First-principles data

GAM gives Ti4CdAu (Pmmn) a density of electronic states g(E) within roughly 0.4 eV on either side of the Fermi level of 0.951 states/eV per atom.
r2SCAN+SOC gives Hf6SnBi2 (P-6) a density of electronic states g(E) within roughly 0.4 eV on either side of the Fermi level of 0.603 states/eV per atom.
DFT (LDA) gives Ag2CuSnTe4 (C2) a density of electronic states g(E) within roughly 0.4 eV on either side of the Fermi level of 0.477 states/eV per atom.
optPBE-vdW gives MoRuIrO6 (P-3m1) (ordered P-3m1 structure with 0% unlike-atom pairs) a density of electronic states g(E) within roughly 0.4 eV on either side of the Fermi level of 0.342 states/eV per atom, a spin polarization around the Fermi energy of -21.68 % and a maximum site-projected spin moment of 1.707 μ_B.
DFT-r2SCAN predicts that Ta2TiNb3C6 (P3m1) has a density of electronic states g(E) within roughly 0.4 eV on either side of the Fermi level of 0.414 states/eV per atom.
DFT-r2SCAN predicts that GeSi4C (P3m1) has a density of electronic states g(E) within roughly 0.4 eV on either side of the Fermi level of 0.213 states/eV per atom.
DFT-r2SCAN gives NbW2Mo8 (C2/m) (-2.4% biaxial strain in the (010) plane, other dimensions held) a density of electronic states g(E) within roughly 0.4 eV on either side of the Fermi level of 0.495 states/eV per atom, an energy relative to the unstrained structure of 39.68 meV atom⁻¹ and an average in-plane stress (tensile positive) of -17.58 GPa.
HSE06+D3(BJ) predicts that Ge4SSe6Te (P3m1) has a density of electronic states g(E) within roughly 0.4 eV on either side of the Fermi level of 0.180 states/eV per atom.
DFT (LDA) predicts that beta-Cu2As2O7 (-1.6% [001] uniaxial strain) (remark: doubtful: the run may have ended in a false, metastable or unconverged electronic or spin state) has a density of electronic states g(E) within roughly 0.4 eV on either side of the Fermi level of 0.395 states/eV per atom and a maximum site-projected spin moment of 0.001 μ_B.
GAM gives Sc3IrRhPb (I4/mmm) a density of electronic states g(E) within roughly 0.4 eV on either side of the Fermi level of 0.647 states/eV per atom.
BEEF-vdW gives ZrRuSi (Pnma) (+2.4% [001] uniaxial strain, lateral dimensions fixed) a density of electronic states g(E) within roughly 0.4 eV on either side of the Fermi level of 0.550 states/eV per atom.
TM predicts that BaY2Se3 (P-3m1) (C2/m atomic arrangement) has a density of electronic states g(E) within roughly 0.4 eV on either side of the Fermi level of 0.446 states/eV per atom.
r2SCAN-L gives SrRh6Sn3P (P-6m2) a density of electronic states g(E) within roughly 0.4 eV on either side of the Fermi level of 0.455 states/eV per atom.
rVV10 predicts that NbMo3SSe7 (P3m1) (+1.6% (0001) biaxial strain, out-of-plane dimension fixed) has a density of electronic states g(E) within roughly 0.4 eV on either side of the Fermi level of 0.252 states/eV per atom, an energy relative to the unstrained structure of 6.642 meV atom⁻¹ and an average in-plane stress (tensile positive) of 3.015 GPa.
SOGGA predicts that Sn3Si5C8 (P3m1) has a density of electronic states g(E) within roughly 0.4 eV on either side of the Fermi level of 0.186 states/eV per atom.
TPSS predicts that AuCu5Sn6 (P-3m1) has a density of electronic states g(E) within roughly 0.4 eV on either side of the Fermi level of 0.331 states/eV per atom.
DFT-r2SCAN gives Cd3Y4Fe2 (P2/m) (spins ferromagnetic) a density of electronic states g(E) within roughly 0.4 eV on either side of the Fermi level of 0.682 states/eV per atom, a spin polarization around the Fermi energy of -11.40 % and a maximum site-projected spin moment of 2.137 μ_B.
MGGAC predicts that Hf2Zr2NbS10 (P3m1) (-0.5% biaxial strain in the (0001) plane) has a density of electronic states g(E) within roughly 0.4 eV on either side of the Fermi level of 0.181 states/eV per atom.
HSE12s predicts that Ba3Sr3Pb2SbGe3 (C2) (+2% isotropic strain within the (010) plane) has a density of electronic states g(E) within roughly 0.4 eV on either side of the Fermi level of 0.468 states/eV per atom.
N12 gives SiCoGe (Pnma) (+1% [010] uniaxial strain) a density of electronic states g(E) within roughly 0.4 eV on either side of the Fermi level of 0.578 states/eV per atom, an energy relative to the unstrained structure of 0.630 meV atom⁻¹ and a longitudinal stress in uniaxial tension (+) or compression (−) of 1.327 GPa.
DFT-r2SCAN predicts that Pd2PSb2Cl (P2_1) has a density of electronic states g(E) within roughly 0.4 eV on either side of the Fermi level of 0.274 states/eV per atom.
r2SCAN+D3(BJ)-ATM+SOC gives ordered Hf0.75Zr0.25Ru (C2/m) a density of electronic states g(E) within roughly 0.4 eV on either side of the Fermi level of 0.247 states/eV per atom.
WC gives La2CuP2O (C2/m) (-0.5% isotropic strain within the (001) plane) a density of electronic states g(E) within roughly 0.4 eV on either side of the Fermi level of 0.154 states/eV per atom.
DFT (LDA) predicts that C12H12I4CuN2 (P-1) (remark: doubtful: a missing or small moment may come from starting with too little spin, or none) has a density of electronic states g(E) within roughly 0.4 eV on either side of the Fermi level of 0.109 states/eV per atom.
DFT-PBEsol gives Pd6CoSi7 (P4/mmm) (at the lattice parameters of Ni6CoSi7) a density of electronic states g(E) within roughly 0.4 eV on either side of the Fermi level of 0.294 states/eV per atom.
DFT-PBEsol gives IrCoSi4 (R-3m) a density of electronic states g(E) within roughly 0.4 eV on either side of the Fermi level of 0.346 states/eV per atom.
DFT-PBEsol gives VMoAlGe3 (Cm) (at the lattice parameters of VMoSiGe3) a density of electronic states g(E) within roughly 0.4 eV on either side of the Fermi level of 0.504 states/eV per atom.
rev-vdW-DF2 gives CuSn2Zn3O6 (P4mm) a density of electronic states g(E) within roughly 0.4 eV on either side of the Fermi level of 0.314 states/eV per atom.
r2SCAN+D3(BJ) predicts that Cu3AuTe2 (I4_132) has a density of electronic states g(E) within roughly 0.4 eV on either side of the Fermi level of 0.226 states/eV per atom.
rev-vdW-DF2 gives VOCl2 (C2/m) (at the lattice parameters of NbOCl2) a density of electronic states g(E) within roughly 0.4 eV on either side of the Fermi level of 0.391 states/eV per atom, a spin polarization around the Fermi energy of 96.10 % and a maximum site-projected spin moment of 1.082 μ_B.
DFT-PBEsol predicts that Cd5SnSe4Te2 (Pmm2) (on the lattice of Hg5SnSe4Te2) has a density of electronic states g(E) within roughly 0.4 eV on either side of the Fermi level of 0.315 states/eV per atom.
rev-vdW-DF2 gives TiMo3S2Te6 (P3m1) (pressure: 1.5 GPa) a density of electronic states g(E) within roughly 0.4 eV on either side of the Fermi level of 0.378 states/eV per atom.